{"formula": "melt-quenched amorphous Y27.3Si11.1O58.5N3.1", "xc": "r²SCAN with HSE06's shift", "remark": "a learned potential made the glass", "theoretical Eg (Tauc) [eV]": 5.047, "n (λ = 633 nm)": 1.892}
{"formula": "melt-quenched amorphous arsenic-selenium (7 at.% As and 93 at.% Se)", "xc": "r²SCAN with HSE06's shift", "remark": "a learned potential made the glass; this method failed a lab check: Tauc gap, between like materials", "theoretical Eg (Tauc) [eV]": 1.531}
{"formula": "melt-quenched amorphous germanium-antimony-selenium (34 at.% Ge, 34 at.% Sb and 32 at.% Se)", "xc": "r²SCAN with HSE06's shift", "remark": "a learned potential made the glass; this method failed a lab check: Tauc gap, between like materials", "theoretical Eg (Tauc) [eV]": 0.411}
{"formula": "melt-quenched amorphous Si34.5Al5.6O24.5N35.3", "xc": "r²SCAN with HSE06's shift", "remark": "a learned potential made the glass", "theoretical Eg (Tauc) [eV]": 4.695, "n (λ = 633 nm)": 1.841}
{"formula": "amorphous Al79Y21 oxide", "xc": "r²SCAN with HSE06's shift", "remark": "a learned potential made the glass", "theoretical Eg (Tauc) [eV]": 5.801, "n (λ = 633 nm)": 1.737}
{"formula": "amorphous Ge27As19Se54", "xc": "r²SCAN with HSE06's shift", "remark": "a learned potential made the glass; this method failed a lab check: Tauc gap, between like materials", "theoretical Eg (Tauc) [eV]": 1.379}
{"formula": "amorphous Y52La48 oxide", "xc": "r²SCAN with HSE06's shift", "remark": "a learned potential made the glass", "theoretical Eg (Tauc) [eV]": 5.067, "n (λ = 633 nm)": 2.038}
{"formula": "Hf–Ti–La–O glass (16 at.% Hf, 10.4 at.% Ti, 8.3 at.% La and 65.3 at.% O)", "xc": "r²SCAN with HSE06's shift", "remark": "a learned potential made the glass", "theoretical Eg (Tauc) [eV]": 4.376, "n (λ = 633 nm)": 2.147}
{"formula": "melt-quenched amorphous Si25.1Ba12.4O62.5", "xc": "r²SCAN with HSE06's shift", "remark": "a learned potential made the glass", "theoretical Eg (Tauc) [eV]": 6.129, "n (λ = 633 nm)": 1.633}
{"formula": "melt-quenched amorphous Ta23.3Sc4.8Hf2.1O69.7", "xc": "r²SCAN with HSE06's shift", "remark": "a learned potential made the glass", "theoretical Eg (Tauc) [eV]": 4.737, "n (λ = 633 nm)": 2.118}
{"formula": "melt-quenched amorphous germanium-antimony-tellurium (14 at.% Ge, 6 at.% Sb and 80 at.% Te)", "xc": "r²SCAN with HSE06's shift", "remark": "a learned potential made the glass; this method failed a lab check: Tauc gap, between like materials", "theoretical Eg (Tauc) [eV]": 0.608}
{"formula": "melt-quenched amorphous germanium-silicon-tellurium (34 at.% Ge, 30 at.% Si and 36 at.% Te)", "xc": "r²SCAN with HSE06's shift", "remark": "a learned potential made the glass; this method failed a lab check: Tauc gap, between like materials", "theoretical Eg (Tauc) [eV]": 0.634}
{"formula": "melt-quenched amorphous Si25.1Ca9.1Zr2.2O63.6", "xc": "r²SCAN with HSE06's shift", "remark": "a learned potential made the glass", "theoretical Eg (Tauc) [eV]": 5.921, "n (λ = 633 nm)": 1.597}
{"formula": "melt-quenched amorphous germanium-antimony-selenium (37 at.% Ge, 33 at.% Sb and 30 at.% Se)", "xc": "r²SCAN with HSE06's shift", "remark": "a learned potential made the glass; this method failed a lab check: Tauc gap, between like materials", "theoretical Eg (Tauc) [eV]": 0.322}
{"formula": "melt-quenched amorphous Bi22.4Pb11Si7.3O59.3", "xc": "r²SCAN with HSE06's shift", "remark": "a learned potential made the glass", "theoretical Eg (Tauc) [eV]": 3.355, "n (λ = 633 nm)": 2.224}
{"formula": "amorphous Ti66La34 oxide", "xc": "r²SCAN with HSE06's shift", "remark": "a learned potential made the glass", "theoretical Eg (Tauc) [eV]": 4.292, "n (λ = 633 nm)": 2.237}
{"formula": "amorphous Si53Al47 oxynitride with 24% N", "xc": "r²SCAN with HSE06's shift", "remark": "a learned potential made the glass", "theoretical Eg (Tauc) [eV]": 5.500, "n (λ = 633 nm)": 1.690}
{"formula": "melt-quenched amorphous Nb25.1Ge2.3Ti1.7O70.8", "xc": "r²SCAN with HSE06's shift", "remark": "a learned potential made the glass", "theoretical Eg (Tauc) [eV]": 4.078}
{"formula": "melt-quenched amorphous germanium-arsenic-antimony-selenium (9 at.% Ge, 24 at.% As, 21 at.% Sb and 46 at.% Se)", "xc": "r²SCAN with HSE06's shift", "remark": "a learned potential made the glass; this method failed a lab check: Tauc gap, between like materials", "theoretical Eg (Tauc) [eV]": 1.093}
{"formula": "amorphous Hf53Al47 oxide", "xc": "r²SCAN with HSE06's shift", "remark": "a learned potential made the glass", "theoretical Eg (Tauc) [eV]": 5.821, "n (λ = 633 nm)": 1.919}
{"formula": "amorphous Ti62Pb38 oxide", "xc": "r²SCAN with HSE06's shift", "remark": "a learned potential made the glass", "theoretical Eg (Tauc) [eV]": 3.591, "n (λ = 633 nm)": 2.373}
{"formula": "melt-quenched amorphous Ti20.5Nb11O68.5", "xc": "r²SCAN with HSE06's shift", "remark": "a learned potential made the glass", "theoretical Eg (Tauc) [eV]": 4.034, "n (λ = 633 nm)": 2.369}
{"formula": "melt-quenched amorphous gallium-germanium-silicon-tellurium (14 at.% Ga, 27 at.% Ge, 13 at.% Si and 46 at.% Te)", "xc": "r²SCAN with HSE06's shift", "remark": "a learned potential made the glass; this method failed a lab check: Tauc gap, between like materials", "theoretical Eg (Tauc) [eV]": 0.603}
{"formula": "melt-quenched amorphous (Si0.53Ge0.47)O2", "xc": "r²SCAN with HSE06's shift", "remark": "a learned potential made the glass", "theoretical Eg (Tauc) [eV]": 5.744, "n (λ = 633 nm)": 1.522}
{"formula": "melt-quenched amorphous Si23.9B11.3O64.8", "xc": "r²SCAN with HSE06's shift", "remark": "a learned potential made the glass", "theoretical Eg (Tauc) [eV]": 8.263, "n (λ = 633 nm)": 1.460}
{"formula": "melt-quenched amorphous Al17.8B14.7Zr6.2O61.2", "xc": "r²SCAN with HSE06's shift", "remark": "a learned potential made the glass", "theoretical Eg (Tauc) [eV]": 5.832, "n (λ = 633 nm)": 1.732}
{"formula": "melt-quenched amorphous Si22B11.4Al5.9O42.5N18.2", "xc": "r²SCAN with HSE06's shift", "remark": "a learned potential made the glass", "theoretical Eg (Tauc) [eV]": 5.424, "n (λ = 633 nm)": 1.635}
{"formula": "melt-quenched amorphous Nb14.4Ta9.1Zr5.9O70.6", "xc": "r²SCAN with HSE06's shift", "remark": "a learned potential made the glass", "theoretical Eg (Tauc) [eV]": 4.270, "n (λ = 633 nm)": 2.122}
{"formula": "melt-quenched amorphous Al17.8Ta8.7Zr8.4O65.2", "xc": "r²SCAN with HSE06's shift", "remark": "a learned potential made the glass", "theoretical Eg (Tauc) [eV]": 5.079, "n (λ = 633 nm)": 1.954}
{"formula": "melt-quenched amorphous Hf12.3Al11.6Si11.3O64.7", "xc": "r²SCAN with HSE06's shift", "remark": "a learned potential made the glass", "theoretical Eg (Tauc) [eV]": 5.976, "n (λ = 633 nm)": 1.775}
{"formula": "melt-quenched amorphous Ti16.7Sr8.9Mg7.8Hf5.4O61.1", "xc": "r²SCAN with HSE06's shift", "remark": "a learned potential made the glass", "theoretical Eg (Tauc) [eV]": 4.628, "n (λ = 633 nm)": 2.010}
{"formula": "melt-quenched amorphous silicon-selenium (33 at.% Si and 67 at.% Se)", "xc": "r²SCAN with HSE06's shift", "remark": "a learned potential made the glass; this method failed a lab check: Tauc gap, between like materials", "theoretical Eg (Tauc) [eV]": 2.593}